Calculations on adsorbed CH₂CH on Ir(111) with preadsorbed C at 3.9 atoms/nm² (lateral cell area: 1.03 nm²) with rev-vdW-DF2 (remark: the search may have missed a lower arrangement of the layer) yield a minimum bond length from adsorbed-species carbon to surface iridium of 2.09 angstrom, a d(C–H) in the adsorbate of 1.10 angstrom and a C–C bond distance in the adsorbate of 1.48 angstrom.

With PBE0-D3(BJ), we obtain for gaseous GaCl2(NMe2) a Ga-Cl bond length (central atom to ligand) of 2.119 angstrom, a Ga-N bond length (central atom to ligand) of 1.785 angstrom, an IAO charge on the central Ga of 0.86 e and a net Bader charge on the Ga center of 1.62 e.